DFT results

formula & space group & system & method & remark & result \\
\hline
hydroxylated α-Al2O3(0001), with 15.3 bridging OH per nm² & - & band of the antisymmetric deformation of CH3 bonded to C (mixed with the scissor of CH2 bonded to two C; 2 modes per cell) at the reacting site after the step O-H* + Si(nPr)Cl3 → O-Si(nPr)Cl2* + HCl, 1.4 nm² cell & PBEsol & not checked against measurements; the product may have lower forms & infrared intensity (per cell, field normal to the surface) 8.6 km/mol \\
Ir atom dissolved interstitially in amorphous GeS2 & - & for q = 0, averaged over cells with only the lowest-energy site of each counted & PBEsol on r2SCAN geometries & not checked against measurements; a learned potential made the glass; the guest binds to a flaw of the glass in some cells & solution energy (against bulk Ir) -0.17 eV; solution energy (against a free Ir atom) -8.54 eV \\
bond-breaking step HCHO* → HCO* + H* on oxygen-precovered molybdenum (110), 10.7 O nm⁻² & - & A = 1.12 nm² & harmonic transition-state theory on r2SCAN+rVV10//rev-vdW-DF2 & the same calculation in rev-vdW-DF2 missed its lab check on clean surfaces' barriers; the layer has a lower arrangement that the search missed; any barrier to entering the layer is left out & log10 of the reaction probability per collision from the gas (300 °C, if the layer doesn't block it) 0.0 \\
reaction Ni(acac)2(g) + 3 SiH2I2(g) → NiSi(s) + 2 SiI3OC(CH3)(CHC(CH3)(O))(g) + 3 H2(g) & - & acac: acetylacetonate & ωB97M(2) with measured sublimation enthalpies and rev-vdW-DF2's formation energy of the solid & the same calculation in ωB97M-V missed its lab check & reaction enthalpy at 298 K -2.10 eV \\
Ge(111), with one H on each top Ge atom & - & etch step (*Ge)3GeCl + HCl(g) → (*Ge)2GeCl2 + *GeH (HCl breaking the Ge-Ge back bond), 1.25 nm² cell & transition-state theory on HSE06-D3(BJ)//r2SCAN+rVV10 & r2SCAN+rVV10 missed its lab check on barriers & log10 of the rate of crossing the barrier in s⁻¹ (from the gas at 1 Torr, per free site, 25 °C) -29.0; log10 of the rate of crossing the barrier in s⁻¹ (from the gas at 1 Torr, per free site, 250 °C) -15.3; log10 of the rate of crossing the barrier in s⁻¹ (from the gas at 1 Torr, per free site, 600 °C) -7.9; log10 of the rate constant of crossing the barrier in s⁻¹ (from the adsorbed state, 25 °C) -23.8; log10 of the rate constant of crossing the barrier in s⁻¹ (from the adsorbed state, 250 °C) -8.5; log10 of the rate constant of crossing the barrier in s⁻¹ (from the adsorbed state, 600 °C) -0.3 \\
Si on C's site near the interface of nitrided SiO2 on the polar faces of 4H-SiC & - & 3.1 Å into the 4H-SiC from interface 2, the C face, (000-1), of 4H-SiC against nitrided SiO2, at a site bonded to 4 Si & HSE06 & one site in one model; includes a wider rearrangement of the stack; not converged with the cell's size; this method missed its lab check & transition level above valence band of 4H-SiC (+4/+1) 0.27 eV; transition level below conduction band of 4H-SiC (+4/+1) 2.86 eV; transition level above valence band of amorphous SiO2 (+4/+1) 2.57 eV; transition level below conduction band of amorphous SiO2 (+4/+1) 4.90 eV \\
alpha-quartz silicon(IV) oxide & P3_221, #154 & carbon-sulfur pair (C_O–S_O), charge +1, spin 1/2, about C1 symmetry, nucleus: Si with 3 O at 1.60 to 1.64 Å and 1 C at 1.86 Å, 1.86 Å from the atom with the most spin & HSE06 & the isotropic part lacks core polarization & isotropic ²⁹Si hyperfine coupling a 33.0 MHz; axial ²⁹Si hyperfine coupling b (A∥ = a + 2b) -2.28 MHz \\
amorphous In-Ga-Zn oxide (In:Ga:Zn = 2:1:3) & - & In atom (bonded to 6 O at 2.08 to 2.50 Å), defect-free, quenched sample 6 & r²SCAN & such values missed their lab check, which had only other elements; a learned potential made the glass & quadrupole coupling C_Q of ¹¹⁵In 162 MHz; field-gradient asymmetry η 0.72 \\
ordered Hf0.5Zr0.5O2 & Pc, #7 & aluminum-tungsten pair (Al_Zr–W_Hf), polar orthorhombic phase, Hf and Zr in alternate (001) planes, charge -3, spin 1, about C1 symmetry, nucleus: W with 6 O at 2.09 to 2.26 Å and 1 Zr at 2.77 Å, part of the defect and with the most spin & PBEsol on HSE06 geometries & transition-metal guests' couplings missed their lab check; much of the isotropic part may be the PAW potential's error; the PAW potential made test molecules' isotropic parts too large; the orbital term is left out, and may be large; the isotropic part lacks core polarization & isotropic ¹⁸³W hyperfine coupling a -99.0 MHz \\
Ni(iPr-amd)2 adsorbed on Al-terminated Ni2Al3(10-11) & - & iPr-amd: N,N'-diisopropylacetamidinate & RPBE//rev-vdW-DF2 & the same calculation in rev-vdW-DF2 missed its lab check; some starts fell apart, so it may be short-lived & adsorption energy (negative if bound) -2.07 eV; formation energy (against Ni(s), CH4(g), NH3(g) and H2(g)) 16.46 eV \\
a-In–Ga–Zn–O with cation ratio In:Ga:Zn = 4:1:1 & - & Ga atom (neighbours O at 1.86, 1.88 and 1.94 Å; H at 1.55 Å; nearest metal In at 3.01 Å; 1.55 Å from the defect) at an O vacancy holding one H (charge -1; as H on metal; the missing O was bonded to 1 In and 2 Ga; nearest metals Ga at 1.6 Å, In at 1.7 Å, Ga at 2.1 Å, In at 3.5 Å and In at 3.6 Å) & r²SCAN & such values missed their lab check; a learned potential made the glass; it may ionize in a larger cell; metals trap two of the electrons, and in HSE06 such forms are almost never as stable as charge +1 & quadrupole coupling C_Q of ⁷¹Ga -29.7 MHz; field-gradient asymmetry η 0.83 \\
pentatitanium trisilicide & P6_3/mcm, #193 & interstitial sulfur atom (S_i), 1 bar S2 atmosphere, in the absence of compound formation & PBEsol on rescaled r2SCAN geometries & not checked against measurements; beyond the dilute limit, so only a formal value & log10 of the solubility in S atoms per host atom (100 °C) 49.1; log10 of the solubility in S atoms per host atom (400 °C) 24.6; log10 of the solubility in S atoms per host atom (800 °C) 13.2 \\